Simulation summary

We ran r²SCAN-D4//ωB97X-D3(BJ) on gaseous NiCp(allyl) (name: (allyl)(cyclopentadienyl)nickel) (remark: not checked against measurements) and found that its first adiabatic ionization energy (cation relaxes to a rearranged structure) is 7.34 eV and its adiabatic electron affinity is 0.18 eV. We ran CCSD(T)//ωB97X-D3(BJ) on gaseous PtF4 (name: platinum tetrafluoride) (remark: not checked against measurements) and found that its IP_ad is 12.70 eV, its vertical first electron affinity is 5.09 eV, its adiabatic electron affinity is 5.37 eV and its vertical detachment energy of the anion is 5.60 eV. We ran PBE0-D3(BJ)//ωB97X-D3(BJ) on gaseous Si(SiH3)Cl2 (name: dichloro(silyl)silicon) and found that its IP_ad is 7.35 eV. When gaseous CHFBr (name: bromofluoromethyl radical) is calculated with ωB97M-V//ωB97X-D3(BJ), the IP_ad is 8.24 eV. When gaseous CFCl2Br (name: bromodichlorofluoromethane) is calculated with ωB97M-V//ωB97X-D3(BJ) (remark: not checked against measurements), the adiabatic ionisation energy (cation relaxes to weakly associated fragments) is 10.35 eV, the adiabatic electron affinity is 1.21 eV and the vertical detachment energy of the anion is 2.94 eV. We ran CCSD(T)//ωB97X-D3(BJ) on gaseous RhMe2 (name: dimethylrhodium) (remark: not checked against measurements; a ground state's spin is unsure) and found that its IP_ad is 7.98 eV. When gaseous As4 (name: tetraarsenic) is calculated with r²SCAN-D4//ωB97X-D3(BJ), the IP_ad is 8.37 eV. When gaseous Rh(C2H4)(CO) (name: carbonyl(ethylene)rhodium) is calculated with ωB97M-V//ωB97X-D3(BJ) (remark: not checked against measurements; a ground state's spin is unsure), the IP_ad is 7.25 eV. When gaseous SF5Br (name: bromopentafluorosulfur) is calculated with r²SCAN-D4//ωB97X-D3(BJ), the IP_ad is 10.93 eV. When gaseous SiCl(py) (name: chloro(pyridine)silicon) is calculated with ωB97M-V//ωB97X-D3(BJ) (remark: not checked against measurements), the IP_ad is 5.77 eV. We ran PBE0-D3(BJ)//ωB97X-D3(BJ) on gaseous ZrClBr (name: bromochlorozirconium) (remark: not checked against measurements) and found that its IP_ad is 7.17 eV and its vertical first electron affinity is 1.25 eV. We ran CCSD(T)//ωB97X-D3(BJ) on gaseous TiCl2(NH2) (name: amidodichlorotitanium) (remark: not checked against measurements) and found that its IP_ad is 8.00 eV, its vertical first electron affinity is 0.78 eV, its adiabatic electron affinity is 1.16 eV and its vertical detachment energy of the anion is 1.76 eV. When gaseous TiCl3Br (name: bromotrichlorotitanium) is calculated with B2GP-PLYP-D3(BJ)//ωB97X-D3(BJ) (remark: not checked against measurements), the IP_ad is 10.78 eV, the vertical first electron affinity is 2.10 eV, the adiabatic electron affinity is 2.64 eV and the vertical detachment energy of the anion is 2.99 eV. We ran B2GP-PLYP-D3(BJ)//ωB97X-D3(BJ) on gaseous BHMe (name: hydrido(methyl)boron) and found that its IP_ad is 6.94 eV. When gaseous AlCl2(CO) (name: carbonyldichloroaluminium) is calculated with ωB97M-V//ωB97X-D3(BJ) (remark: not checked against measurements), the IP_ad is 6.99 eV. When gaseous CH3CH2CH2CH2OCO is calculated with ωB97M-V//ωB97X-D3(BJ) (remark: not checked against measurements), the IP_ad is 6.79 eV. When gaseous CoCl2Br (name: bromodichlorocobalt) is calculated with r²SCAN-D4//ωB97X-D3(BJ) (remark: not checked against measurements; an electronic state is unsure), the first adiabatic ionization energy (cation relaxes to a rearranged structure) is 10.95 eV. We ran ωB97M-V//ωB97X-D3(BJ) on gaseous TeO3 (name: tellurium trioxide) (remark: not checked against measurements; unsure, as CCSD(T) disagrees; spin-contaminated) and found that its IP_ad is 11.38 eV. When gaseous SiFBr2 (name: dibromofluorosilyl radical) is calculated with CCSD(T)//ωB97X-D3(BJ), the IP_ad is 7.88 eV. When gaseous SiMe2(OPh) (name: dimethyl(phenoxo)silicon) is calculated with ωB97M-V//ωB97X-D3(BJ) (remark: not checked against measurements), the IP_ad is 5.89 eV. We ran PBE0-D3(BJ)//ωB97X-D3(BJ) on gaseous GeBr2 (name: dibromogermylene) (remark: not checked against measurements) and found that its IP_ad is 9.53 eV, its vertical first electron affinity is 1.40 eV, its adiabatic electron affinity is 1.65 eV and its vertical detachment energy of the anion is 1.82 eV. When gaseous CF3CFCH2OH is calculated with ωB97M-V//ωB97X-D3(BJ) (remark: not checked against measurements), the first adiabatic ionization energy (cation relaxes to a rearranged structure) is 8.22 eV. We ran ωB97M-V//ωB97X-D3(BJ) on gaseous SiMe(SiMe3) (name: methyl(trimethylsilyl)silicon) (remark: not checked against measurements) and found that its IP_ad is 6.97 eV. We ran ωB97M-V//ωB97X-D3(BJ) on gaseous CF2C (remark: not checked against measurements) and found that its IP_ad is 10.71 eV.